{"compound": "C", "space_group": "Fd-3m", "system": "substitutional Ca (Ca_C)", "method": "hybrid DFT (HSE06)", "distance from the Ca atom to its nearest neighbour, C (charge +2) [Å]": 1.93, "displacement of the Ca atom from the lattice site (charge +2) [Å]": 0.21, "distance from the Ca atom to its nearest neighbour, C (charge +1) [Å]": 1.82, "displacement of the Ca atom from the lattice site (charge +1) [Å]": 0.54, "distance from the Ca atom to its nearest neighbour, C (charge 0) [Å]": 1.82, "displacement of the Ca atom from the lattice site (charge 0) [Å]": 0.50}